{"formula": "LiCu2VS3Se", "sg": "Cm", "xc": "PBEsol", "bulk modulus [GPa]": 28}
{"formula": "Mg₂ZnHg₃Se₃Te₃", "sg": "Cm", "xc": "PET-MAD-S 1.6 (machine-learned potential)", "bulk modulus [GPa]": 43}
{"formula": "VMn₃In₂C₂", "sg": "P3m1", "xc": "PET-OMat-S (machine-learned potential)", "bulk modulus [GPa]": 122}
{"formula": "Li2MgSnSe2Te2", "sg": "C2", "xc": "PET-OMat-S (machine-learned potential)", "bulk modulus [GPa]": 28}
{"formula": "Ca₃AlGaAs₄", "sg": "C2", "xc": "PBEsol", "bulk modulus [GPa]": 52}
{"formula": "Be2SnZn2Te5", "sg": "Imm2", "xc": "MACE-MPA-0 (machine-learned potential)", "remark": "doubtful: the cell is unstable against strain in DFT", "bulk modulus [GPa]": 38}
{"formula": "MgAgPtZn", "sg": "F-43m", "xc": "MACE-MPA-0 (machine-learned potential)", "bulk modulus [GPa]": 100}
{"formula": "B3 BeSe", "lab value": "bulk modulus = 92.2 GPa", "xc": "AFQMC", "bulk modulus [GPa]": 82}
{"formula": "GaAl₃P₂Bi₂", "sg": "R3m", "xc": "SevenNet-0 (machine-learned potential)", "bulk modulus [GPa]": 45}
{"formula": "AlCo₃Ge₂", "sg": "P6/mmm", "xc": "MACE-MPA-0 (machine-learned potential)", "bulk modulus [GPa]": 163}
{"formula": "NbRh₂Cu", "sg": "Fm-3m", "xc": "HSE06", "bulk modulus [GPa]": 239}
{"formula": "ReMo2Mn", "sg": "F-43m", "xc": "PBEsol", "remark": "not the ground state", "bulk modulus [GPa]": 267}